amorphous indium gallium oxide with an atomic In:Ga ratio of 1:2, Ga atom (neighbours O at 1.91, 1.92, 1.94, 1.95 and 1.99 Å; nearest metal Ga at 2.92 Å; 2.41 Å from the defect) at interstitial H (charge +1; as a hydroxyl; nearest metals Ga at 2.4 Å, Ga at 2.4 Å, Ga at 2.7 Å, Ga at 2.8 Å and Ga at 3.0 Å) by HSE06 ΔSCF on r2SCAN geometries (remark: not checked against measurements; a learned potential made the glass; includes a lasting rearrangement of the glass; without the cell's charged background, about 0.2 eV higher per unit of positive charge) => core-level Ga 2p binding-energy shift (relative to its element's mean in the defect-free film) -0.17 eV
a shorted capacitor of tetragonal (P4mm) PbTiO3 (001) between V(001) electrodes, 16 cation planes thick, ending in TiO2 below and PbO above, bcc V strained to fit the film, abrupt single-domain model by LDA on r2SCAN+rVV10 geometries (remark: not checked against measurements; the electrode is strained by up to 7.9%) => energy difference between the polarities (polarized up minus down) 0.49 J/m²